Computed values

We ran r2SCAN with HSE06 band edges on the point defect V$_{Ag}$ in ordered AgGaSe$_{1.5}$S$_{0.5}$ (C2) and found that its (0/-) thermodynamic transition level above the valence band edge is 0.06 eV and its (0/-) thermodynamic transition level below the conduction band edge is 1.59 eV.
We ran PBE0 on the Ga$_{Zr}$–Mg$_{Zr}$ complex in monoclinic zirconia (P2$_1$/c) (remark: the host may rearrange around Ga_Zr–Mg_Zr(0); the host may rearrange around Ga_Zr–Mg_Zr(-1)) and found that its (0/-) thermodynamic transition level above the valence band edge is 1.33 eV.
When the point defect Sn$_{Bi}$ in high-temperature monoclinic bismuth phosphate is calculated with hybrid DFT (HSE06) (remark: further charges may be stable), the (+/-) thermodynamic transition level above the valence band edge is 2.43 eV and the (+/-) thermodynamic transition level below the conduction band edge is 2.86 eV.
We ran hybrid DFT (HSE06) on the point defect Si$_{i}$ in SiSe$_2$ (silicon diselenide) (I$\bar{4}$2d) and found that its (2+/0) thermodynamic transition level above the valence band edge is 1.48 eV, its (2+/0) thermodynamic transition level below the conduction band edge is 1.80 eV, its (0/-) thermodynamic transition level above the valence band edge is 1.92 eV, its (0/-) thermodynamic transition level below the conduction band edge is 1.36 eV, its (-/2-) thermodynamic transition level above the valence band edge is 2.42 eV and its (-/2-) thermodynamic transition level below the conduction band edge is 0.85 eV.
When the point defect V$_{O}$ in K$_2$UO$_4$ (potassium uranate) (I4/mmm) (4e (0, 0, 0.15)) is calculated with DD-RSH-CAM (remark: further charges may be stable), the (2+/+) thermodynamic transition level above the valence band edge is 2.24 eV, the (2+/+) thermodynamic transition level below the conduction band edge is 3.97 eV, the (+/0) thermodynamic transition level above the valence band edge is 3.81 eV and the (+/0) thermodynamic transition level below the conduction band edge is 2.41 eV.
When the point defect V$_{Zn}$ in zincblende zinc sulfide (F$\bar{4}$3m) is calculated with DFT (r2SCAN), the (0/2-) thermodynamic transition level above the valence band edge is 0.44 eV.
We ran hybrid DFT (HSE06) on Si on Mg's site in chalcopyrite MgSiAs2 (I-42d) and found that its (2+/+) thermodynamic transition level above the valence band edge is 1.04 eV, its (2+/+) thermodynamic transition level below the conduction band edge is 0.77 eV, its (+/0) thermodynamic transition level above the valence band edge is 1.27 eV and its (+/0) thermodynamic transition level below the conduction band edge is 0.54 eV.
When the point defect V$_{Ge}$ in CaMgGe$_2$O$_6$ (C2/c) is calculated with hybrid DFT (HSE06) (remark: further charges may be stable), the (2+/+) thermodynamic transition level above the valence band edge is 0.68 eV, the (2+/+) thermodynamic transition level below the conduction band edge is 4.49 eV, the (+/0) thermodynamic transition level above the valence band edge is 1.38 eV, the (+/0) thermodynamic transition level below the conduction band edge is 3.79 eV, the (0/-) thermodynamic transition level above the valence band edge is 2.53 eV and the (0/-) thermodynamic transition level below the conduction band edge is 2.64 eV.
When the point defect N$_{O}$ in Au(SeO$_3$)Cl (P$\bar{1}$) (site multiplicity 2, Wyckoff letter i, coordinates 0.09, 0.0, 0.68) is calculated with hybrid DFT (HSE06), the (0/-) thermodynamic transition level above the valence band edge is 2.30 eV and the (0/-) thermodynamic transition level below the conduction band edge is 0.46 eV.
When Zn on Mg's site in MgCN2 (R-3m) is calculated with r2SCAN with HSE06 band edges, the (0/-) thermodynamic transition level above the valence band edge is 4.72 eV, the (0/-) thermodynamic transition level below the conduction band edge is 0.37 eV, the (-/2-) thermodynamic transition level above the valence band edge is 4.91 eV and the (-/2-) thermodynamic transition level below the conduction band edge is 0.17 eV.
When the W$_{In}$–H$_{i}$ complex in c-indium oxide is calculated with DFT (r2SCAN), the (4+/3+) thermodynamic transition level above the valence band edge is 1.74 eV.
We ran hybrid DFT (HSE06) on the C$_{Si}$–In$_{Si}$ complex in diamond cubic silicon and found that its (0/-) thermodynamic transition level above the valence band edge is 0.11 eV and its (0/-) thermodynamic transition level below the conduction band edge is 1.04 eV.
When interstitial O in BaSr2O3 (P-3m1) is calculated with r2SCAN with HSE06 band edges (remark: further charges may be stable), the (0/2-) thermodynamic transition level above the valence band edge is 2.66 eV and the (0/2-) thermodynamic transition level below the conduction band edge is 1.49 eV.
When O on S's site in Dy2OS2 (P21/c) (site 4e at 0.18 0.63 0.58) is calculated with hybrid DFT (HSE06) (remark: 4f levels left out), the (+/0) thermodynamic transition level above the valence band edge is 0.10 eV and the (+/0) thermodynamic transition level below the conduction band edge is 3.44 eV.
We ran r2SCAN with HSE06 band edges on the point defect Ge$_{As}$ in GeAs$_2$O$_4$ (P2$_1$/c) (4e (0.27, 0.59, 0.71)) (remark: further charges may be stable) and found that its (0/-) thermodynamic transition level above the valence band edge is 1.16 eV and its (0/-) thermodynamic transition level below the conduction band edge is 2.82 eV.
When the point defect H$_{i}$ in Sr$_3$BiN (Pm$\bar{3}$m) is calculated with r2SCAN+rVV10 with HSE06 band edges, the (+/0) thermodynamic transition level above the valence band edge is 0.92 eV and the (+/0) thermodynamic transition level below the conduction band edge is 0.01 eV.
We ran hybrid DFT (HSE06) on the point defect Mg$_{In}$ in ε-indium sulfide and found that its (3+/+) thermodynamic transition level above the valence band edge is 0.57 eV, its (3+/+) thermodynamic transition level below the conduction band edge is 0.82 eV, its (+/-) thermodynamic transition level above the valence band edge is 0.81 eV and its (+/-) thermodynamic transition level below the conduction band edge is 0.58 eV.
When the point defect Fe$_{B}$ in h-boron nitride (P6$_3$/mmc) is calculated with r2SCAN+rVV10 with HSE06 band edges, the (+/0) thermodynamic transition level above the valence band edge is 1.24 eV, the (+/0) thermodynamic transition level below the conduction band edge is 4.28 eV, the (0/-) thermodynamic transition level above the valence band edge is 3.73 eV, the (0/-) thermodynamic transition level below the conduction band edge is 1.78 eV, the (-/2-) thermodynamic transition level above the valence band edge is 4.92 eV and the (-/2-) thermodynamic transition level below the conduction band edge is 0.60 eV.
We ran r2SCAN with HSE06 band edges on the point defect Al$_{Ti}$ in Mg$_2$Ti$_3$O$_8$ (P6$_3$mc) (remark: further charges may be stable) and found that its (0/-) thermodynamic transition level above the valence band edge is 1.25 eV and its (0/-) thermodynamic transition level below the conduction band edge is 3.14 eV.
When the point defect Zn$_{As}$ in SrZn$_2$As$_2$ (P$\bar{3}$m1) is calculated with DD-RSH-CAM (remark: further charges may be stable), the (0/-) thermodynamic transition level above the valence band edge is 0.79 eV, the (0/-) thermodynamic transition level below the conduction band edge is 0.54 eV, the (-/2-) thermodynamic transition level above the valence band edge is 1.11 eV and the (-/2-) thermodynamic transition level below the conduction band edge is 0.21 eV.
When the point defect V$_{Cu}$ in CuHg$_2$GaS$_4$ (I$\bar{4}$) is calculated with r2SCAN with HSE06 band edges, the (0/-) thermodynamic transition level above the valence band edge is 0.02 eV and the (0/-) thermodynamic transition level below the conduction band edge is 0.95 eV.
We ran hybrid DFT (HSE06) on the point defect Mn$_{Pd}$ in PdSe$_2$O$_5$ (C2/c) (remark: further charges may be stable) and found that its (+/0) thermodynamic transition level above the valence band edge is 1.01 eV and its (+/0) thermodynamic transition level below the conduction band edge is 1.84 eV.
We ran r2SCAN+rVV10 with HSE06 band edges on the point defect Pm$_{Sr}$ in Sr$_2$MgAs$_2$ (Cmc2$_1$) (crystallographic site 4a located at 0, 0.04, 0) (remark: 4f levels left out) and found that its (+/0) thermodynamic transition level above the valence band edge is 1.82 eV and its (+/0) thermodynamic transition level below the conduction band edge is 0.03 eV.
We ran DD-RSH-CAM on Mo on As's site in Cd3(AsO4)2 (P21/c) (site 4e at 0.39 0.09 0.19) and found that its (+/0) thermodynamic transition level above the valence band edge is 5.30 eV and its (+/0) thermodynamic transition level below the conduction band edge is 0.04 eV.